Simulation summary

r²SCAN run on Na2Cu2F7 [C2/c] finished: volume per atom = 12.1 Å³ per atom